Crystal & Space group & Case & Method & Remark & Result \\
\hline
beta-Ga2O3 & - & N replacing O adjacent to the O vacancy (NO–VO), charge -1, on the O site with 3 Ga at 1.84 to 1.94 Å and the O site with 4 Ga at 1.87 to 2.07 Å, atom: Ga with 4 O at 1.92 to 2.12 Å and 1 N at 1.94 Å, 1.9 Å from the defect & DFT-r2SCAN & - & Ga Bader charge q (ground state) 1.82 e; Bader charge difference Δq of Ga (defective minus pristine crystal) -0.18 e \\
layered hexagonal (held flat) AlN with Lu on 33.3% of the cation sites & - & clamped to the wurtzite phase's (0001) plane at +3% biaxial strain, one quasi-random Al32Lu16N48 cell & HSE06 on r2SCAN+rVV10 geometries & not checked against measurements & ΔE relative to the wurtzite film 171.8 meV per formula unit \\
gaseous SnH2(tBu) & - & name: (tert-butyl)dihydridotin & binary-encounter-Bethe (BEB) theory on Hartree-Fock orbitals with an ωB97M-V threshold & not checked against measurements & electron-impact TICS at 8 eV 0.0869 Å²; electron-impact TICS at 10 eV 0.522 Å²; electron-impact TICS at 12 eV 1.21 Å²; electron-impact TICS at 15 eV 2.83 Å²; electron-impact TICS at 20 eV 6.44 Å²; electron-impact TICS at 30 eV 11.5 Å² \\
low-density a-InGaZnO4 model with ρ = 4.75 g·cm⁻³ & - & Ga atom (bonded to 4 O; 2.78 Å from the defect) at interstitial H (charge -1; as a hydroxyl; nearest metals Zn at 2.6 Å, Zn at 2.6 Å, In at 2.7 Å, Ga at 2.8 Å and Ga at 3.1 Å) & LAK on r2SCAN geometries & such values missed their lab check; a learned potential made the glass; metals trap two of the electrons, and in HSE06 such forms are almost never as stable as charge +1 & quadrupole interaction constant C_Q of the ⁷¹Ga nucleus 13.0 MHz \\
isolated neutral N–Cd diatomic system & - & lowest-lying state found, unrestricted orbitals & scalar-relativistic r2SCAN & - & number of spin-up minus spin-down electrons with the atoms 0.15 Å apart 1; number of spin-up minus spin-down electrons with the atoms 0.2 Å apart 1; number of spin-up minus spin-down electrons with the atoms 0.25 Å apart 1; number of spin-up minus spin-down electrons with the atoms 0.3 Å apart 1; number of spin-up minus spin-down electrons with the atoms 0.35 Å apart 1; number of spin-up minus spin-down electrons with the atoms 0.4 Å apart 1 \\
CaPtSi & #14 & r²SCAN geometry, b < a < c setting & LAK + Boltzmann transport with a constant mean free path & the same calculation in r2SCAN missed its lab check & effective carrier density derived from the magnitude of the averaged Hall coefficient at 295 K 2.26 ×10²² cm⁻³; Hall mobility μH at 295 K per nanometer of mean free path 0.718 cm²/(V s) \\
sapphire (Al2O3) & - & Cu replacing Al (CuAl), charge 0, spin 1, about C3 symmetry, nucleus: Al with 6 O at 1.86 to 1.97 Å, 2.79 Å from the atom with the most spin, mean of 3 alike & DFT-HSE06 & the isotropic part lacks core polarization & aluminum-27 A-tensor principal value closest to zero -2.82 MHz; principal ²⁷Al hyperfine coupling of second-largest magnitude -4.48 MHz; largest-magnitude principal component of A(²⁷Al) -4.82 MHz \\
the Σ3 (112) twin boundary in B20 CoSi & - & - & DFT-r2SCAN & - & shortest cobalt-cobalt distance 2.35 Å; closest Co-Si approach 2.16 Å; shortest silicon-silicon distance 2.56 Å \\